Calculated properties

At the HSE06+SOC level, electrons as charge carriers in sinoite (Si$_2$ON$_2$) shows a maximum S²σ/τ at 300 K of 2.8 ×10¹⁰ W/(m K² s), a maximum S²σ/τ at 600 K of 7.8 ×10¹⁰ W/(m K² s) and a maximum S²σ/τ at 900 K of 14 ×10¹⁰ W/(m K² s). According to r²SCAN+rVV10, orthorhombic Ce1 I1 S1 (space group Pbca) (at 300 K) has a phonon frequency at which cumulative κ$_{lat}$ reaches 50% of the total of 38 cm⁻¹ and a phonon frequency at which cumulative κ$_{lat}$ reaches 90% of the total of 198 cm⁻¹. According to r²SCAN+rVV10, monoclinic K3 Si1 Te3 (space group C2/m) has a vib. free energy (50 K) of 22 meV atom⁻¹, a vib. free energy (100 K) of 14 meV atom⁻¹, a vib. free energy (200 K) of -15 meV atom⁻¹, a vib. free energy (298 K) of -56 meV atom⁻¹, a vib. free energy (600 K) of -224 meV atom⁻¹ and a vib. free energy (1000 K) of -506 meV atom⁻¹. At the r²SCAN level, tetragonal Pb3 Sr2 (space group P4/mbm) shows a plasma energy ħω_p of 3.9 eV, an rms electron speed at E$_F$ of 0.64 ×10⁶ m/s, a N_↑(E$_F$) + N_↓(E$_F$) of 0.49 per eV per atom, an electron–phonon mass-enhancement parameter λ of 0.78, a transport e-ph coupling strength (λ$_{tr}$) of 0.81 and a median phonon energy weighted by α_tr²F(ω)/ω of 4.8 meV. At the r²SCAN level, rhombohedral P3 Sn1 (space group R$\bar{3}$m) shows an average frequency weighted by the Sn partial VDOS of 107 cm⁻¹ and an average frequency weighted by the P partial VDOS of 269 cm⁻¹. According to r²SCAN+rVV10, thiogallate-type CdAl$_2$Se$_4$ has an averaged Cd self-IFC of 91 N/m, an averaged Al self-IFC of 175 N/m and an averaged Se self-IFC of 135 N/m. According to r²SCAN+SOC, LaAgPb (space group P63mc) (remark: The undoped crystal's own electrons and holes change the coefficient by 10 μV/K or more up to 10²⁰ per cm³ at 300 K, up to 10²⁰ at 600 K and up to 10²⁰ at 900 K, and the second set's often at heavier doping and lower temperature too. Those values, of which some even have their sign reversed, hang on the overlap, and on giving electrons and holes the same relaxation time. r2SCAN can close a real gap) has an intrinsic electron or hole concentration at 300 K of 9.8e+19 per cm³, an intrinsic electron or hole concentration at 600 K of 1.3e+20 per cm³ and an intrinsic electron or hole concentration at 900 K of 2e+20 per cm³. At the r²SCAN level, rhombohedral Ca1 O3 Zr1 (space group R3c) shows a peak electromechanical coupling k² of the shear thickness mode of 9.5 %, a maximum effective transverse piezoelectric coefficient e$_{31}$,f of 1.05 C/m2 and a largest piezoelectric energy harvesting (PEH) figure of merit of 5.2 GPa.